| formula | space group | method | result |
|---|---|---|---|
| V3Sb4 | C2/m | r²SCAN | average Bader volume per V atom 12.6 Å³; average Bader volume per Sb atom 27.8 Å³ |
| HfGa7 | Fm-3m | r²SCAN | average Bader volume per Hf atom 15.4 Å³; average Bader volume per Ga atom 17.7 Å³ |
| V3PdPt12 | P4/mmm | r²SCAN | average Bader volume per V atom 9.0 Å³; average Bader volume per Pd atom 13.9 Å³; average Bader volume per Pt atom 16.4 Å³ |
| CaRhAlSi2 | I-4m2 | r²SCAN | average Bader volume per Ca atom 12.8 Å³; average Bader volume per Rh atom 21.8 Å³; average Bader volume per Al atom 6.5 Å³; average Bader volume per Si atom 21.8 Å³ |
| RbAuSe | Cmcm | r2SCAN+rVV10 | average Bader volume per Rb atom 27.6 Å³; average Bader volume per Au atom 32.2 Å³; average Bader volume per Se atom 34.0 Å³ |
| C12H15ClN2O2S | P-1 | r2SCAN+rVV10 | average Bader volume per C atom 8.9 Å³; average Bader volume per H atom 5.7 Å³; average Bader volume per O atom 17.1 Å³; average Bader volume per N atom 14.1 Å³; average Bader volume per S atom 24.5 Å³; average Bader volume per Cl atom 29.4 Å³ |
| MgZrAs | P4/nmm | r²SCAN | average Bader volume per Mg atom 6.9 Å³; average Bader volume per Zr atom 22.2 Å³; average Bader volume per As atom 29.0 Å³ |
| AA-stacked graphite (carbon) | - | r2SCAN+rVV10 | average Bader volume per C atom 9.3 Å³ |
| ZrFeCo2 | R-3m | r²SCAN | average Bader volume per Zr atom 14.0 Å³; average Bader volume per Fe atom 12.9 Å³; average Bader volume per Co atom 13.9 Å³ |
| SrPuCl4 | C2/c | r2SCAN+U | average Bader volume per Sr atom 18.8 Å³; average Bader volume per Pu atom 21.6 Å³; average Bader volume per Cl atom 30.1 Å³ |
| Ru2GeSi | P4/mmm | r²SCAN | average Bader volume per Ru atom 15.1 Å³; average Bader volume per Ge atom 11.8 Å³; average Bader volume per Si atom 9.9 Å³ |
| AgPbSF | P4/nmm | r²SCAN | average Bader volume per Ag atom 17.8 Å³; average Bader volume per Pb atom 21.2 Å³; average Bader volume per S atom 23.8 Å³; average Bader volume per F atom 13.2 Å³ |
| YMgSe2 | R3m | r²SCAN | average Bader volume per Y atom 19.0 Å³; average Bader volume per Mg atom 6.0 Å³; average Bader volume per Se atom 32.7 Å³ |
| Cs2UOI5 | I4mm | r2SCAN+U | average Bader volume per Cs atom 43.4 Å³; average Bader volume per U atom 20.0 Å³; average Bader volume per O atom 21.2 Å³; average Bader volume per I atom 53.9 Å³ |
| Al(HPO4)(H2PO4)·H2O | P21/c | r2SCAN+rVV10 | average Bader volume per Al atom 3.1 Å³; average Bader volume per H atom 1.5 Å³; average Bader volume per P atom 2.7 Å³; average Bader volume per O atom 15.2 Å³ |
| V5Ge | Cmmm | r²SCAN | average Bader volume per V atom 12.4 Å³; average Bader volume per Ge atom 18.3 Å³ |